Calculated properties

According to r²SCAN+rVV10, C6H6NO5P in Fdd2 has a formation energy from the elements of -0.73 eV per atom.
At the r²SCAN+rVV10 level, Mg2In2Se4S in P-3m1 shows a formation energy from the elements of -1.05 eV per atom.
At the DFT (r2SCAN) level, Zr3Zn3Ga2 in Cmcm shows a formation energy from the elements of -0.48 eV per atom.
At the r²SCAN+rVV10 level, NpSe2Cl2 in C2/m shows a formation energy from the elements of -1.61 eV per atom.
At the DFT (r2SCAN) level, CaLaPt10 in Pmmm shows a formation energy from the elements of -0.71 eV per atom.
According to DFT (r2SCAN), ScMn2Ga4 in I4/mmm has a formation energy from the elements of -0.38 eV per atom.
According to DFT (r2SCAN), Ca9B2C4Cl8 in Cmcm has a formation energy from the elements of -1.63 eV per atom.
According to r²SCAN+rVV10, NaAgNpCl6 in P-31c has a formation energy from the elements of -1.85 eV per atom.